Computed values

Within r2SCAN, a Ga atom (bonded to 5 O at 1.91 to 2.03 Å) in indium gallium oxide (amorphous, 1 In per 2 Ga) (pristine, quenched model 4) (remark: such values missed their lab check; a learned potential made the glass) is found to have a gallium-71 quadrupolar coupling C_Q of -13.6 MHz and an EFG asymmetry parameter η of 0.46.
Within HSE06 on r2SCAN geometries, a Ga atom (bonded to 4 O at 1.83 to 1.87 Å) (the 2nd highest in coupling of 3 such) in gallium zinc oxide (amorphous, 1 Ga per 2 Zn) (pristine, quenched model 5) (remark: such values missed their lab check; a learned potential made the glass) is found to have a gallium-71 quadrupolar coupling C_Q of 12.1 MHz.
Within LAK on r2SCAN geometries, a Ga atom (bonded to 4 O; 3.59 Å from the defect) at an O vacancy (charge 0; the missing O was bonded to 1 In and 2 Ga; nearest metals Ga at 1.4 Å, Ga at 1.5 Å, In at 3.3 Å, In at 3.4 Å and Ga at 3.5 Å) in amorphous 1:2:1 indium-gallium-zinc oxide (remark: such values missed their lab check; a learned potential made the glass; includes a lasting rearrangement of the glass) is found to have a gallium-71 quadrupolar coupling C_Q of 22.7 MHz.
A Ga atom (bonded to 4 O; 2.33 Å from the defect) at interstitial H (charge +1; as a hydroxyl; nearest metals Ga at 2.3 Å, Ga at 2.5 Å, Ga at 2.6 Å, Ga at 3.0 Å and Ga at 3.2 Å) in indium gallium oxide (amorphous, 1 In per 5 Ga) was studied in r2SCAN (remark: such values missed their lab check; a learned potential made the glass), where its gallium-71 quadrupolar coupling C_Q equals -15.9 MHz and its EFG asymmetry parameter η equals 0.53.
Within HSE06 on r2SCAN geometries, a Ga atom (bonded to 4 O; 3.24 Å from the defect) at an O vacancy (charge +2; the missing O was bonded to 1 Ga and 3 Zn; nearest metals Ga at 2.1 Å, Zn at 2.7 Å, Zn at 2.8 Å, Zn at 2.9 Å and Ga at 3.2 Å) in amorphous Ga-Zn oxide (Ga:Zn = 1:1) (remark: such values missed their lab check; a learned potential made the glass; includes a lasting rearrangement of the glass) is found to have a gallium-71 quadrupolar coupling C_Q of -8.4 MHz.
A Ga atom (bonded to 5 O at 1.83 to 2.17 Å) in Ga₂O₃ (amorphous) (pristine, quenched model 8) was studied in HSE06 on r2SCAN geometries (remark: such values missed their lab check; a learned potential made the glass; the sign means little, as η is near 1), where its gallium-71 quadrupolar coupling C_Q equals -20.2 MHz.
A Ga atom (bonded to 4 O at 1.78 to 1.89 Å) in amorphous Ga-Zn oxide (Ga:Zn = 5:1) (defect-free, quenched sample 7) was studied in r2SCAN (remark: such values missed their lab check; a learned potential made the glass), where its gallium-71 quadrupolar coupling C_Q equals -14.3 MHz and its EFG asymmetry parameter η equals 0.68.
A Ga atom (bonded to 4 O; 3.73 Å from the defect) at an O vacancy (charge +2; the missing O was bonded to 1 In and 2 Ga; nearest metals Ga at 1.9 Å, Ga at 2.1 Å, In at 2.1 Å, In at 3.3 Å and Ga at 3.5 Å) in amorphous 3:2:1 indium-gallium-zinc oxide was studied in HSE06 on r2SCAN geometries (remark: such values missed their lab check; a learned potential made the glass; includes a lasting rearrangement of the glass), where its gallium-71 quadrupolar coupling C_Q equals -35.1 MHz.
A Ga atom (bonded to 4 O at 1.83 to 1.86 Å) (the lower in coupling of 2 such) in gallium zinc oxide (amorphous, 1 Ga per 5 Zn) (pristine, quenched model 4) was studied in r2SCAN (remark: such values missed their lab check; a learned potential made the glass), where its gallium-71 quadrupolar coupling C_Q equals -16.8 MHz and its EFG asymmetry parameter η equals 0.68.
Within r2SCAN, a Ga atom (bonded to 5 O; 3.85 Å from the defect) at an O vacancy holding one H (charge +1; as H on metal; the missing O was bonded to 1 In, 1 Ga and 2 Zn; nearest metals Zn at 1.9 Å, Zn at 1.9 Å, In at 2.2 Å, Ga at 2.5 Å and Ga at 3.6 Å) in amorphous 1:4:1 indium-gallium-zinc oxide (remark: such values missed their lab check; a learned potential made the glass; the sign means little, as η is near 1) is found to have a gallium-71 quadrupolar coupling C_Q of -8.6 MHz and an EFG asymmetry parameter η of 0.94.
A Ga atom (neighbours O at 1.82, 1.82, 1.85 and 1.88 Å; nearest metal Zn at 2.95 Å; 2.29 Å from the defect) at interstitial H (charge +1; as a hydroxyl; nearest metals Ga at 2.3 Å, Ga at 2.5 Å, Ga at 2.5 Å, Ga at 2.9 Å and Zn at 3.0 Å) in amorphous 2:3:1 indium-gallium-zinc oxide was studied in LAK on r2SCAN geometries (remark: such values missed their lab check; a learned potential made the glass; includes a lasting rearrangement of the glass), where its gallium-71 quadrupolar coupling C_Q equals -19.6 MHz and its EFG asymmetry parameter η equals 0.42.
Within r2SCAN, a Ga atom (bonded to 4 O at 1.81 to 1.85 Å) in amorphous In-Ga-Zn oxide (In:Ga:Zn = 2:1:3) (defect-free, quenched sample 4) (remark: such values missed their lab check; a learned potential made the glass) is found to have a gallium-71 quadrupolar coupling C_Q of 13.7 MHz and an EFG asymmetry parameter η of 0.79.
A Ga atom (bonded to 4 O; 3.41 Å from the defect) at an O vacancy holding two H (charge 0; as two H on metals; the missing O was bonded to 1 In, 1 Ga and 1 Zn; nearest metals Ga at 1.7 Å, Zn at 2.0 Å, In at 2.6 Å, Zn at 3.0 Å and In at 3.6 Å) in underdense amorphous InGaZnO₄ of density 5.24 g/cm³ was studied in r2SCAN (remark: such values missed their lab check; a learned potential made the glass; includes a lasting rearrangement of the glass), where its gallium-71 quadrupolar coupling C_Q equals 21.2 MHz and its EFG asymmetry parameter η equals 0.63.
A Ga atom (bonded to 4 O at 1.82 to 1.86 Å) (the higher in coupling of 2 such) in amorphous 2:1:2 indium-gallium-zinc oxide (pristine, quenched model 5) was studied in HSE06 on r2SCAN geometries (remark: such values missed their lab check; a learned potential made the glass), where its gallium-71 quadrupolar coupling C_Q equals 14.1 MHz.
A Ga atom (bonded to 4 O; 4.00 Å from the defect) at an O vacancy (charge +2; the missing O was bonded to 2 In and 1 Ga; nearest metals In at 2.3 Å, Ga at 2.3 Å, In at 2.4 Å, Ga at 3.2 Å and In at 3.4 Å) in indium gallium oxide (amorphous, 3 In per 1 Ga) was studied in r2SCAN (remark: such values missed their lab check; a learned potential made the glass; includes a lasting rearrangement of the glass), where its gallium-71 quadrupolar coupling C_Q equals 20.6 MHz and its EFG asymmetry parameter η equals 0.68.
Within r2SCAN, a Ga atom (bonded to 4 O at 1.80 to 1.88 Å) in indium gallium oxide (amorphous, 1 In per 1 Ga) (pristine, quenched model 5) (remark: such values missed their lab check; a learned potential made the glass) is found to have a gallium-71 quadrupolar coupling C_Q of 12.8 MHz and an EFG asymmetry parameter η of 0.48.
A Ga atom (bonded to 4 O; 3.47 Å from the defect) at an O vacancy (charge 0; the missing O was bonded to 2 Ga and 2 Zn; nearest metals Ga at 1.5 Å, Zn at 1.6 Å, Zn at 2.3 Å, Ga at 2.7 Å and Ga at 3.5 Å) in amorphous 1:3:6 indium-gallium-zinc oxide was studied in r2SCAN (remark: such values missed their lab check; a learned potential made the glass), where its gallium-71 quadrupolar coupling C_Q equals -20.4 MHz and its EFG asymmetry parameter η equals 0.62.
Within r2SCAN, a Ga atom (bonded to 4 O; 2.71 Å from the defect) at interstitial H (charge -1; as a hydroxyl; nearest metals Zn at 2.6 Å, In at 2.6 Å, Ga at 2.6 Å, Zn at 2.6 Å and Ga at 2.7 Å) in amorphous 5:1:3 indium-gallium-zinc oxide (remark: such values missed their lab check; a learned potential made the glass; it may ionize in a larger cell; metals trap two of the electrons, and in HSE06 such forms are almost never as stable as charge +1; includes a lasting rearrangement of the glass) is found to have a gallium-71 quadrupolar coupling C_Q of -21.0 MHz and an EFG asymmetry parameter η of 0.82.
Within HSE06 on r2SCAN geometries, a Ga atom (bonded to 6 O; 2.79 Å from the defect) at interstitial H (charge +1; as a hydroxyl; nearest metals In at 2.5 Å, In at 2.6 Å, In at 2.8 Å, Ga at 2.8 Å and In at 3.1 Å) in indium gallium oxide (amorphous, 2 In per 1 Ga) (remark: such values missed their lab check; a learned potential made the glass) is found to have a gallium-71 quadrupolar coupling C_Q of 8.7 MHz.
A Ga atom (bonded to 4 O; 2.90 Å from the defect) at interstitial H (charge -1; as H on metal; nearest metals Ga at 1.6 Å, Zn at 2.1 Å, Zn at 2.8 Å, Ga at 2.9 Å and Zn at 3.5 Å) in gallium zinc oxide (amorphous, 2 Ga per 1 Zn) was studied in r2SCAN (remark: such values missed their lab check; a learned potential made the glass; usually not the lowest form at this charge; includes a lasting rearrangement of the glass; the sign means little, as η is near 1), where its gallium-71 quadrupolar coupling C_Q equals -19.9 MHz and its EFG asymmetry parameter η equals 0.90.